Computed values

r2SCAN+SOC run on Ga2Ta4N (space group #55), neutral Ta vacancy (15-fold site), 28-atom host supercell, chemical potentials taken from the elemental phases (remark: doubtful: it includes the strain energy of another functional's geometry) finished: formation energy = 2.58 eV
r2SCAN run on Zn5CdS4Te2 (space group #156), neutral Te-on-Zn antisite (site 4 of 5), 36-atom host supercell, chemical potentials taken from the elemental phases finished: formation energy = 3.18 eV